Simulation summary

TASK predicts that Si on Ga's site near the interface of amorphous HfO2 on amorphous InGa3Zn2O8 (0.6 Å into the amorphous InGa3Zn2O8 from interface 2, at a site bonded to 4 O) (remark: one site in one model; shallow levels aren't counted) has a stable charge across the gap of amorphous InGa3Zn2O8 of 1 e.